Relaxed structures from a DFT study of H2 adsorbed on Si-terminated IrSi(011) (axes b < a < c) precovered with 12.7 F per nm²

They can include metastable forms and reference structures, such as a clean host or a free molecule. Learned potentials proposed many of the starting structures, and made any amorphous part.

A slab (F20H2Ir48Si48), relaxed in rev-vdW-DF2 with the first 48 atoms held:
118
Lattice="13.176 0 0 -5.5698 11.9409 0 0 0 25" pbc="T T F"
Si 6.923 2.416 6
Si -0.296 2.818 6
Si 2.237 5.401 6
Si 8.194 5.803 6
Si -2.449 8.386 6
Si 3.507 8.788 6
Si 6.04 11.371 6
Si -1.179 11.774 6
Ir 0.398 0.6 6.788
Ir 4.62 2.107 6.788
Ir 8.888 3.585 6.788
Ir -0.066 5.092 6.788
Ir 4.201 6.571 6.788
Ir 8.423 8.078 6.788
Ir -0.485 9.556 6.788
Ir 3.737 11.063 6.788
Ir 6.696 0.194 7.05
Ir 10.963 1.672 7.05
Ir 2.009 3.179 7.05
Ir 6.277 4.657 7.05
Ir -2.677 6.164 7.05
Ir 1.59 7.643 7.05
Ir 5.812 9.15 7.05
Ir -3.096 10.628 7.05
Si 2.703 0.961 7.837
Si 8.66 1.364 7.837
Si 11.193 3.947 7.837
Si 3.973 4.349 7.837
Si 6.506 6.932 7.837
Si -0.713 7.334 7.837
Si 1.82 9.917 7.837
Si 7.777 10.319 7.837
Si 12.434 0.724 8.916
Si 5.215 1.126 8.916
Si 7.747 3.709 8.916
Si 0.528 4.111 8.916
Si 3.061 6.694 8.916
Si 9.018 7.096 8.916
Si -1.625 9.68 8.916
Si 4.331 10.082 8.916
Ir 10.131 0.415 9.704
Ir 1.222 1.894 9.704
Ir 5.444 3.401 9.704
Ir 9.712 4.879 9.704
Ir 0.758 6.386 9.704
Ir 5.025 7.864 9.704
Ir -3.929 9.371 9.704
Ir 0.339 10.849 9.704
Ir 7.473 1.473 9.837
Ir 2.811 4.485 9.886
Ir 7.095 5.913 9.939
Ir -1.895 7.443 9.928
Ir 2.418 8.874 9.851
Ir -1.346 2.983 9.981
Ir 6.623 10.46 9.979
Ir -2.253 11.911 9.968
Si 9.524 2.633 10.611
Si 2.628 11.183 10.61
Si 3.539 2.307 10.678
Si -1.19 5.296 10.677
Si 4.775 5.658 10.718
Si 7.216 8.282 10.694
Si 0.153 8.589 10.671
Si -4.515 11.617 10.705
Si 8.36 4.725 11.837
Si 1.204 5.412 11.89
Si -3.327 8.143 11.908
Si -0.982 10.836 11.865
Si 5.209 11.171 11.905
Si -0.047 1.957 11.967
Ir 6.059 4.194 12.302
Ir 6.667 0.041 12.369
Ir 10.694 1.525 12.367
Ir 8.09 2.417 12.441
Ir 2.066 3.077 12.405
Ir 10.309 5.859 12.384
Ir 7.679 6.951 12.474
Ir 4.685 7.814 12.476
Ir 3.24 10.059 12.541
Ir -3.315 10.378 12.464
Ir 4.063 1.083 12.643
Ir -0.655 4.209 12.603
Ir 7.415 11.664 12.595
Ir 3.436 5.513 12.677
Ir -0.895 8.667 12.676
Ir 1.742 7.688 12.942
Si 8.903 0.351 13.524
Si 5.913 2.134 13.595
Si 0.923 9.963 13.576
Si 5.741 6.048 13.705
F 8.236 8.044 14.414
Si -4.423 9.643 14.41
Si 2.941 3.86 14.476
Si 3.518 7.966 14.511
Si 2.86 0.821 14.58
Si 10.037 5.042 14.584
F -0.242 5.501 14.635
Si 0.377 7.021 14.732
F 7.271 10.283 14.707
F 1.282 0.487 14.783
F 10.927 3.702 14.854
F 8.55 4.51 14.911
F -1.013 7.843 14.994
F 8.966 0.357 15.12
F 6.191 2.031 15.171
F 4.375 3.956 15.201
F 6.13 6.117 15.246
F 0.807 10.184 15.159
F 3.562 9.3 15.402
F 2.762 2.239 15.516
F 1.944 4.574 15.491
F 3.652 6.852 15.649
F -1.945 11.831 15.617
F 10.358 6.017 15.8
F -3.678 9.683 15.81
H 11.72 1.423 16.067
H 11.972 0.724 16.181
F 1.039 7.104 16.17

A slab (F20H2Ir48Si48), relaxed in rev-vdW-DF2 with the first 48 atoms held:
118
Lattice="13.176 0 0 -5.5698 11.9409 0 0 0 25" pbc="T T F"
Si 6.923 2.416 6
Si -0.296 2.818 6
Si 2.237 5.401 6
Si 8.194 5.803 6
Si -2.449 8.386 6
Si 3.507 8.788 6
Si 6.04 11.371 6
Si -1.179 11.774 6
Ir 0.398 0.6 6.788
Ir 4.62 2.107 6.788
Ir 8.888 3.585 6.788
Ir -0.066 5.092 6.788
Ir 4.201 6.571 6.788
Ir 8.423 8.078 6.788
Ir -0.485 9.556 6.788
Ir 3.737 11.063 6.788
Ir 6.696 0.194 7.05
Ir 10.963 1.672 7.05
Ir 2.009 3.179 7.05
Ir 6.277 4.657 7.05
Ir -2.677 6.164 7.05
Ir 1.59 7.643 7.05
Ir 5.812 9.15 7.05
Ir -3.096 10.628 7.05
Si 2.703 0.961 7.837
Si 8.66 1.364 7.837
Si 11.193 3.947 7.837
Si 3.973 4.349 7.837
Si 6.506 6.932 7.837
Si -0.713 7.334 7.837
Si 1.82 9.917 7.837
Si 7.777 10.319 7.837
Si 12.434 0.724 8.916
Si 5.215 1.126 8.916
Si 7.747 3.709 8.916
Si 0.528 4.111 8.916
Si 3.061 6.694 8.916
Si 9.018 7.096 8.916
Si -1.625 9.68 8.916
Si 4.331 10.082 8.916
Ir 10.131 0.415 9.704
Ir 1.222 1.894 9.704
Ir 5.444 3.401 9.704
Ir 9.712 4.879 9.704
Ir 0.758 6.386 9.704
Ir 5.025 7.864 9.704
Ir -3.929 9.371 9.704
Ir 0.339 10.849 9.704
Ir 11.775 2.903 9.905
Ir 2.782 4.436 9.905
Ir 2.402 8.874 9.905
Ir 6.585 10.406 9.905
Ir 3.336 0 9.976
Ir 7.521 1.53 9.977
Ir 7.139 5.97 9.979
Ir -1.852 7.501 9.977
Si -1.153 5.233 10.617
Si 4.788 5.645 10.617
Si 2.651 11.203 10.618
Si -4.585 11.616 10.617
Si 3.481 2.315 10.715
Si 9.558 2.64 10.715
Si 7.284 8.286 10.714
Si 0.185 8.611 10.715
Si -0.092 1.941 11.826
Si 1.356 5.215 11.826
Si 3.709 7.911 11.826
Si 5.16 11.185 11.826
Si 6.031 2.244 11.918
Si 8.416 4.921 11.918
Si -3.342 8.216 11.917
Si -0.956 10.893 11.918
Ir 6.068 4.535 12.314
Ir -2.7 5.925 12.313
Ir -3.303 10.507 12.313
Ir 1.104 11.895 12.315
Ir 4.1 1.166 12.579
Ir 10.722 1.579 12.629
Ir 8.254 2.715 12.579
Ir 2.027 2.922 12.629
Ir -0.627 4.226 12.586
Ir 3.652 5.695 12.586
Ir 7.903 7.135 12.577
Ir 1.348 7.549 12.629
Ir -1.119 8.686 12.579
Ir 5.829 8.889 12.627
Ir 3.177 10.197 12.587
Ir 7.457 11.668 12.586
Si 9.407 0.028 13.979
Si 1.18 1.073 13.979
Si 0.029 6 13.978
Si 4.981 7.04 13.979
Si 10.568 2.651 14.72
Si 3.059 3.237 14.723
Si 1.197 8.619 14.722
Si 6.865 9.199 14.719
F 2.335 0.248 14.785
F 8.172 0.725 14.788
F 4.399 2.279 14.793
F 9.131 3.455 14.791
F 6.135 6.214 14.784
F -1.208 6.699 14.783
F 8.198 8.227 14.786
F -0.239 9.427 14.79
F -1.563 3.817 15.089
F 3.67 4.68 15.091
F 2.244 9.785 15.089
F 7.495 10.635 15.075
F 0.197 1.568 15.151
F 0.893 5.322 15.152
F 4.002 7.541 15.152
F 4.707 11.291 15.15
F 10.547 1.788 16.053
F 2.286 2.849 16.054
F 1.172 7.757 16.054
F 6.096 8.822 16.054
H 12.369 0.165 17.601
H 6.951 11.588 18.123

A slab (F20H2Ir48Si48), relaxed in rev-vdW-DF2 with the first 48 atoms held:
118
Lattice="13.176 0 0 -5.5698 11.9409 0 0 0 25" pbc="T T F"
Si 6.923 2.416 6
Si -0.296 2.818 6
Si 2.237 5.401 6
Si 8.194 5.803 6
Si -2.449 8.386 6
Si 3.507 8.788 6
Si 6.04 11.371 6
Si -1.179 11.774 6
Ir 0.398 0.6 6.788
Ir 4.62 2.107 6.788
Ir 8.888 3.585 6.788
Ir -0.066 5.092 6.788
Ir 4.201 6.571 6.788
Ir 8.423 8.078 6.788
Ir -0.485 9.556 6.788
Ir 3.737 11.063 6.788
Ir 6.696 0.194 7.05
Ir 10.963 1.672 7.05
Ir 2.009 3.179 7.05
Ir 6.277 4.657 7.05
Ir -2.677 6.164 7.05
Ir 1.59 7.643 7.05
Ir 5.812 9.15 7.05
Ir -3.096 10.628 7.05
Si 2.703 0.961 7.837
Si 8.66 1.364 7.837
Si 11.193 3.947 7.837
Si 3.973 4.349 7.837
Si 6.506 6.932 7.837
Si -0.713 7.334 7.837
Si 1.82 9.917 7.837
Si 7.777 10.319 7.837
Si 12.434 0.724 8.916
Si 5.215 1.126 8.916
Si 7.747 3.709 8.916
Si 0.528 4.111 8.916
Si 3.061 6.694 8.916
Si 9.018 7.096 8.916
Si -1.625 9.68 8.916
Si 4.331 10.082 8.916
Ir 10.131 0.415 9.704
Ir 1.222 1.894 9.704
Ir 5.444 3.401 9.704
Ir 9.712 4.879 9.704
Ir 0.758 6.386 9.704
Ir 5.025 7.864 9.704
Ir -3.929 9.371 9.704
Ir 0.339 10.849 9.704
Ir -2.24 11.901 9.839
Ir 7.511 1.509 9.918
Ir 7.148 5.971 9.914
Ir -1.858 7.494 9.898
Ir 2.434 8.914 9.944
Ir -1.383 2.967 10.005
Ir 2.804 4.425 9.959
Ir 6.629 10.426 9.994
Si 4.857 5.608 10.628
Si 2.587 11.254 10.648
Si 9.522 2.669 10.723
Si -1.215 5.328 10.694
Si 0.143 8.669 10.66
Si -4.498 11.622 10.709
Si 3.532 2.176 10.775
Si 7.403 8.208 10.811
Si 6.023 2.368 11.828
Si 3.817 7.68 11.832
Si -0.222 1.854 11.905
Si 8.543 5.024 11.921
Si 1.275 5.087 11.884
Si -3.209 8.665 11.856
Si 5.114 11.067 11.916
Ir 6.515 0.021 12.326
Ir 6.191 4.685 12.384
Ir -2.664 6.343 12.381
Ir 1.326 7.411 12.439
Ir 1.848 2.828 12.451
Ir -0.751 4.098 12.539
Ir 3.539 5.498 12.511
Ir 5.741 8.835 12.514
Ir 3.056 9.822 12.499
Ir 10.518 1.375 12.554
Ir 8.192 2.776 12.576
Ir -0.981 9.026 12.605
Ir -3.081 10.887 12.601
Ir 7.365 11.608 12.585
Ir 4.172 1.611 12.974
Ir 8.109 7.677 13.017
Si 8.368 0.524 13.733
Si -0.893 11.201 13.653
Si -0.618 6.903 13.783
Si 5.005 3.633 14.114
Si -4.326 9.68 14.161
F 9.469 6.536 14.257
Si 2.15 8.462 14.278
F -0.377 5.328 14.372
F 3.424 11.072 14.447
Si 5.397 8.381 14.737
Si 10.737 2.159 14.753
Si 1.745 2.282 14.751
F 3.873 4.532 14.902
F -1.078 2.987 14.996
F 3.587 7.819 15.049
F 7.637 10.376 14.994
F 0.715 1.085 15.075
F 7.927 1.204 15.124
F 9.641 3.278 15.122
F -0.887 7.51 15.244
F -0.808 11.122 15.251
F 3.119 1.639 15.364
F 5.845 3.073 15.354
F 5.996 7.074 15.425
F -3.395 9.163 15.357
F 1.491 9.061 15.583
F 1.428 3.47 15.758
F 10.727 1.06 15.901
F 5.281 9.476 15.873
H 3.298 11.125 17.505
H 2.573 10.959 17.613

A slab (F20H2Ir48Si48), relaxed in rev-vdW-DF2 with the first 48 atoms held:
118
Lattice="13.176 0 0 -5.5698 11.9409 0 0 0 25" pbc="T T F"
Si 6.923 2.416 6
Si -0.296 2.818 6
Si 2.237 5.401 6
Si 8.194 5.803 6
Si -2.449 8.386 6
Si 3.507 8.788 6
Si 6.04 11.371 6
Si -1.179 11.774 6
Ir 0.398 0.6 6.788
Ir 4.62 2.107 6.788
Ir 8.888 3.585 6.788
Ir -0.066 5.092 6.788
Ir 4.201 6.571 6.788
Ir 8.423 8.078 6.788
Ir -0.485 9.556 6.788
Ir 3.737 11.063 6.788
Ir 6.696 0.194 7.05
Ir 10.963 1.672 7.05
Ir 2.009 3.179 7.05
Ir 6.277 4.657 7.05
Ir -2.677 6.164 7.05
Ir 1.59 7.643 7.05
Ir 5.812 9.15 7.05
Ir -3.096 10.628 7.05
Si 2.703 0.961 7.837
Si 8.66 1.364 7.837
Si 11.193 3.947 7.837
Si 3.973 4.349 7.837
Si 6.506 6.932 7.837
Si -0.713 7.334 7.837
Si 1.82 9.917 7.837
Si 7.777 10.319 7.837
Si 12.434 0.724 8.916
Si 5.215 1.126 8.916
Si 7.747 3.709 8.916
Si 0.528 4.111 8.916
Si 3.061 6.694 8.916
Si 9.018 7.096 8.916
Si -1.625 9.68 8.916
Si 4.331 10.082 8.916
Ir 10.131 0.415 9.704
Ir 1.222 1.894 9.704
Ir 5.444 3.401 9.704
Ir 9.712 4.879 9.704
Ir 0.758 6.386 9.704
Ir 5.025 7.864 9.704
Ir -3.929 9.371 9.704
Ir 0.339 10.849 9.704
Ir 11.775 2.903 9.905
Ir 2.782 4.436 9.905
Ir 2.402 8.874 9.905
Ir 6.585 10.406 9.905
Ir 3.336 0 9.977
Ir 7.521 1.53 9.977
Ir 7.14 5.97 9.979
Ir -1.852 7.501 9.977
Si -1.153 5.232 10.617
Si 4.788 5.645 10.617
Si 2.651 11.203 10.618
Si -4.585 11.616 10.617
Si 3.481 2.315 10.716
Si 9.558 2.64 10.715
Si 7.284 8.286 10.714
Si 0.185 8.611 10.715
Si -0.092 1.94 11.826
Si 1.355 5.214 11.826
Si 3.709 7.911 11.826
Si 5.16 11.184 11.827
Si 6.031 2.244 11.918
Si 8.417 4.921 11.918
Si -3.342 8.215 11.917
Si -0.957 10.893 11.918
Ir 6.068 4.535 12.314
Ir -2.7 5.925 12.314
Ir -3.304 10.506 12.313
Ir 1.104 11.895 12.314
Ir 4.1 1.166 12.579
Ir 10.722 1.579 12.629
Ir 8.254 2.715 12.579
Ir 2.026 2.922 12.629
Ir -0.627 4.226 12.586
Ir 3.652 5.695 12.586
Ir 7.903 7.135 12.577
Ir 1.348 7.549 12.628
Ir -1.118 8.687 12.579
Ir 5.829 8.889 12.627
Ir 3.177 10.197 12.587
Ir 7.457 11.668 12.587
Si 9.406 0.029 13.979
Si 1.18 1.072 13.979
Si 0.029 6 13.978
Si 4.981 7.04 13.978
Si 10.57 2.65 14.721
Si 3.059 3.237 14.723
Si 1.197 8.619 14.722
Si 6.866 9.197 14.719
F 2.336 0.247 14.785
F 8.171 0.726 14.787
F 4.399 2.278 14.793
F 9.133 3.457 14.792
F 6.135 6.213 14.784
F -1.208 6.698 14.783
F 8.199 8.226 14.786
F -0.239 9.427 14.79
F -1.559 3.815 15.09
F 3.671 4.679 15.091
F 2.244 9.784 15.088
F 7.496 10.634 15.076
F 4.706 11.292 15.15
F 0.198 1.565 15.153
F 0.893 5.322 15.152
F 4.002 7.54 15.152
F 10.547 1.788 16.053
F 2.286 2.849 16.054
F 1.172 7.757 16.053
F 6.097 8.82 16.053
H 12.22 0.031 17.626
H 6.776 11.441 18.142

A slab (F20H2Ir48Si48), relaxed in rev-vdW-DF2 with the first 48 atoms held:
118
Lattice="13.176 0 0 -5.5698 11.9409 0 0 0 25" pbc="T T F"
Si 6.923 2.416 6
Si -0.296 2.818 6
Si 2.237 5.401 6
Si 8.194 5.803 6
Si -2.449 8.386 6
Si 3.507 8.788 6
Si 6.04 11.371 6
Si -1.179 11.774 6
Ir 0.398 0.6 6.788
Ir 4.62 2.107 6.788
Ir 8.888 3.585 6.788
Ir -0.066 5.092 6.788
Ir 4.201 6.571 6.788
Ir 8.423 8.078 6.788
Ir -0.485 9.556 6.788
Ir 3.737 11.063 6.788
Ir 6.696 0.194 7.05
Ir 10.963 1.672 7.05
Ir 2.009 3.179 7.05
Ir 6.277 4.657 7.05
Ir -2.677 6.164 7.05
Ir 1.59 7.643 7.05
Ir 5.812 9.15 7.05
Ir -3.096 10.628 7.05
Si 2.703 0.961 7.837
Si 8.66 1.364 7.837
Si 11.193 3.947 7.837
Si 3.973 4.349 7.837
Si 6.506 6.932 7.837
Si -0.713 7.334 7.837
Si 1.82 9.917 7.837
Si 7.777 10.319 7.837
Si 12.434 0.724 8.916
Si 5.215 1.126 8.916
Si 7.747 3.709 8.916
Si 0.528 4.111 8.916
Si 3.061 6.694 8.916
Si 9.018 7.096 8.916
Si -1.625 9.68 8.916
Si 4.331 10.082 8.916
Ir 10.131 0.415 9.704
Ir 1.222 1.894 9.704
Ir 5.444 3.401 9.704
Ir 9.712 4.879 9.704
Ir 0.758 6.386 9.704
Ir 5.025 7.864 9.704
Ir -3.929 9.371 9.704
Ir 0.339 10.849 9.704
Ir 7.457 1.448 9.853
Ir 2.776 4.454 9.862
Ir 7.159 5.986 9.899
Ir -1.887 7.42 9.923
Ir 2.429 8.887 9.877
Ir -2.24 11.93 9.874
Ir 11.764 2.955 9.955
Ir 6.64 10.451 9.975
Si 4.87 5.619 10.551
Si 0.122 8.609 10.639
Si 2.573 11.221 10.62
Si 3.525 2.255 10.722
Si -1.118 5.28 10.724
Si -4.507 11.647 10.685
Si 9.374 2.752 10.778
Si 7.35 8.212 10.777
Si -3.214 8.239 11.807
Si -0.108 1.953 11.874
Si 3.791 7.72 11.902
Si 5.098 11.232 11.929
Si 6.504 2.228 11.966
Ir 9.985 5.881 12.255
Ir 1.463 7.509 12.323
Ir 6.155 4.519 12.354
Ir 3.508 5.444 12.364
Ir 5.663 8.967 12.419
Ir -3.322 10.474 12.449
Ir 0.832 11.743 12.393
Ir 10.679 1.565 12.512
Ir 1.889 3.002 12.519
Ir 3.093 10.045 12.522
Ir 7.35 11.678 12.549
Ir -0.911 4.105 12.622
Ir -0.972 8.972 12.657
Ir 4.328 1.699 12.821
Ir 8.516 3.083 12.893
Ir 8 7.821 13.016
Si 1.143 5.21 13.097
Si 8.462 0.609 13.403
Si -1.371 11.294 13.486
Si 8.002 5.419 13.555
Si 1.053 9.576 13.687
Si -1.865 7.008 13.859
Si 5.105 3.555 14.176
Si -4.611 9.897 14.301
F 1.526 5.617 14.62
Si 5.22 8.574 14.71
Si 10.896 2.129 14.789
Si 1.852 2.337 14.77
F -0.9 6.088 14.762
F 7.214 10.663 14.833
F 0.889 1.045 14.918
F 4.161 7.379 14.912
F 8.485 0.401 14.995
F -1.13 3.27 14.972
F 4.085 4.453 15.034
F -2.733 7.649 15.052
F -1.291 11.237 15.09
F 7.976 5.455 15.163
F 6.043 2.895 15.294
F 1.213 9.55 15.269
F 3.235 1.797 15.416
F 9.633 2.882 15.446
F 4.584 9.814 15.486
F 6.487 8.086 15.577
F -3.889 9.749 15.704
F 11.29 0.967 15.788
F 1.342 3.345 15.883
H 5.92 0.204 17.131
H 6.569 0.579 17.173

A slab (F20H2Ir48Si48), relaxed in rev-vdW-DF2 with the first 48 atoms held:
118
Lattice="13.176 0 0 -5.5698 11.9409 0 0 0 25" pbc="T T F"
Si 6.924 2.416 6
Si -0.296 2.818 6
Si 2.237 5.401 6
Si 8.194 5.803 6
Si -2.449 8.386 6
Si 3.507 8.788 6
Si 6.04 11.371 6
Si -1.179 11.774 6
Ir 0.398 0.6 6.788
Ir 4.62 2.107 6.788
Ir 8.888 3.585 6.788
Ir -0.066 5.092 6.788
Ir 4.201 6.57 6.788
Ir 8.423 8.078 6.788
Ir -0.485 9.556 6.788
Ir 3.737 11.063 6.788
Ir 6.696 0.194 7.05
Ir 10.963 1.672 7.05
Ir 2.009 3.179 7.05
Ir 6.277 4.657 7.05
Ir -2.677 6.164 7.05
Ir 1.59 7.643 7.05
Ir 5.812 9.15 7.05
Ir -3.096 10.628 7.05
Si 2.703 0.962 7.837
Si 8.66 1.364 7.837
Si 11.193 3.947 7.837
Si 3.973 4.349 7.837
Si 6.506 6.932 7.837
Si -0.713 7.334 7.837
Si 1.82 9.917 7.837
Si 7.776 10.319 7.837
Si 12.434 0.724 8.916
Si 5.214 1.126 8.916
Si 7.748 3.709 8.916
Si 0.528 4.111 8.916
Si 3.061 6.694 8.916
Si 9.018 7.096 8.916
Si -1.625 9.68 8.916
Si 4.331 10.082 8.916
Ir 10.131 0.415 9.704
Ir 1.222 1.894 9.704
Ir 5.444 3.401 9.704
Ir 9.712 4.879 9.704
Ir 0.758 6.386 9.704
Ir 5.025 7.864 9.704
Ir -3.929 9.371 9.704
Ir 0.339 10.849 9.704
Ir 7.117 5.923 9.902
Ir -2.256 11.893 9.903
Ir 7.526 1.538 10.022
Ir -1.369 2.953 9.953
Ir 2.825 4.466 10.001
Ir -1.847 7.509 10.022
Ir 2.434 8.923 9.953
Ir 6.628 10.437 10.003
Si 3.523 2.231 10.728
Si 9.565 2.675 10.713
Si -1.176 5.275 10.668
Si 4.846 5.628 10.681
Si 7.326 8.201 10.728
Si 0.192 8.645 10.712
Si 2.628 11.245 10.668
Si -4.527 11.599 10.682
Si -0.084 1.792 11.822
Si 5.984 2.321 11.816
Si 3.721 7.762 11.823
Si -3.39 8.29 11.814
Si 8.441 5.071 11.916
Si 1.309 5.186 11.871
Si -0.932 11.041 11.916
Si 5.112 11.158 11.873
Ir 1.901 2.857 12.447
Ir 6.095 4.589 12.418
Ir 5.704 8.827 12.449
Ir -3.277 10.557 12.417
Ir 6.835 0.112 12.451
Ir 8.182 2.747 12.543
Ir -0.685 3.947 12.51
Ir -2.537 6.082 12.452
Ir -1.191 8.716 12.542
Ir 3.119 9.918 12.509
Ir 10.676 1.598 12.556
Ir 3.527 5.612 12.589
Ir 1.304 7.568 12.554
Ir 7.331 11.583 12.59
Ir 4.139 1.39 12.792
Ir 7.943 7.359 12.792
Si 8.902 0.6 13.837
Si -0.469 6.57 13.835
Si 4.992 3.308 14.097
Si 8.802 9.273 14.098
Si 10.523 3.345 14.262
Si 1.15 9.311 14.263
F -0.046 5 14.368
F 3.752 10.969 14.367
F 10.478 5.039 14.485
F 1.107 11.004 14.485
F 0.46 0.751 14.624
Si 1.638 1.921 14.582
F 8.884 3.383 14.642
F 4.254 6.735 14.637
Si 5.44 7.895 14.586
F -0.49 9.352 14.64
F 3.834 3.979 15.012
F 7.647 9.941 15.017
F 2.882 1.058 15.171
F 5.967 2.678 15.206
F 6.683 7.026 15.17
F -3.396 8.64 15.203
F 8.49 1.049 15.315
F -0.872 7.019 15.316
F 11.242 2.93 15.619
F 1.866 8.891 15.618
F 1.196 2.876 15.771
F 5.013 8.857 15.775
H 5.686 11.517 16.502
H 11.385 0.315 16.559

A slab (F20Ir48Si48), relaxed in rev-vdW-DF2 with the first 48 atoms held:
116
Lattice="13.176 0 0 -5.5698 11.9409 0 0 0 25" pbc="T T F"
Si 6.923 2.416 6
Si -0.296 2.818 6
Si 2.237 5.401 6
Si 8.194 5.803 6
Si -2.449 8.386 6
Si 3.507 8.788 6
Si 6.04 11.371 6
Si -1.179 11.774 6
Ir 0.398 0.6 6.788
Ir 4.62 2.107 6.788
Ir 8.888 3.585 6.788
Ir -0.066 5.092 6.788
Ir 4.201 6.571 6.788
Ir 8.423 8.078 6.788
Ir -0.485 9.556 6.788
Ir 3.737 11.063 6.788
Ir 6.696 0.194 7.05
Ir 10.963 1.672 7.05
Ir 2.009 3.179 7.05
Ir 6.277 4.657 7.05
Ir -2.677 6.164 7.05
Ir 1.59 7.643 7.05
Ir 5.812 9.15 7.05
Ir -3.096 10.628 7.05
Si 2.703 0.961 7.837
Si 8.66 1.364 7.837
Si 11.193 3.947 7.837
Si 3.973 4.349 7.837
Si 6.506 6.932 7.837
Si -0.713 7.334 7.837
Si 1.82 9.917 7.837
Si 7.777 10.319 7.837
Si 12.434 0.724 8.916
Si 5.215 1.126 8.916
Si 7.747 3.709 8.916
Si 0.528 4.111 8.916
Si 3.061 6.694 8.916
Si 9.018 7.096 8.916
Si -1.625 9.68 8.916
Si 4.331 10.082 8.916
Ir 10.131 0.415 9.704
Ir 1.222 1.894 9.704
Ir 5.444 3.401 9.704
Ir 9.712 4.879 9.704
Ir 0.758 6.386 9.704
Ir 5.025 7.864 9.704
Ir -3.929 9.371 9.704
Ir 0.339 10.849 9.704
Ir 11.775 2.903 9.905
Ir 2.782 4.435 9.905
Ir 2.402 8.874 9.905
Ir 6.585 10.406 9.905
Ir 3.336 0 9.977
Ir 7.521 1.53 9.977
Ir 7.139 5.97 9.978
Ir -1.852 7.501 9.977
Si -1.153 5.233 10.617
Si 4.787 5.645 10.618
Si 2.651 11.203 10.618
Si -4.585 11.616 10.617
Si 3.481 2.315 10.716
Si 9.558 2.641 10.715
Si 7.284 8.286 10.714
Si 0.185 8.611 10.715
Si -0.092 1.941 11.826
Si 1.357 5.215 11.826
Si 3.711 7.911 11.826
Si 5.159 11.184 11.826
Si 6.031 2.244 11.917
Si 8.416 4.921 11.918
Si -3.342 8.215 11.918
Si -0.958 10.893 11.918
Ir 6.068 4.534 12.313
Ir -2.7 5.924 12.313
Ir -3.305 10.506 12.313
Ir 1.103 11.894 12.314
Ir 4.1 1.166 12.579
Ir 10.722 1.579 12.628
Ir 8.254 2.715 12.578
Ir 2.027 2.922 12.628
Ir -0.626 4.227 12.586
Ir 3.653 5.696 12.587
Ir 7.902 7.135 12.577
Ir 1.349 7.55 12.628
Ir -1.119 8.686 12.579
Ir 5.83 8.892 12.628
Ir 3.176 10.196 12.587
Ir 7.456 11.668 12.585
Si 9.405 0.029 13.978
Si 1.18 1.071 13.978
Si 0.03 6 13.978
Si 4.983 7.042 13.978
Si 10.57 2.648 14.721
Si 3.059 3.237 14.722
Si 1.197 8.619 14.722
Si 6.866 9.203 14.72
F 2.336 0.246 14.784
F 8.169 0.726 14.785
F 4.399 2.278 14.792
F 9.132 3.455 14.789
F 6.138 6.215 14.784
F -1.208 6.698 14.783
F 8.202 8.236 14.786
F -0.24 9.427 14.791
F -1.561 3.816 15.088
F 3.671 4.679 15.09
F 2.243 9.786 15.089
F 7.488 10.641 15.086
F 4.703 11.291 15.15
F 0.199 1.567 15.151
F 0.894 5.322 15.152
F 4.003 7.542 15.151
F 10.546 1.786 16.052
F 2.287 2.85 16.053
F 1.173 7.757 16.053
F 6.097 8.82 16.053
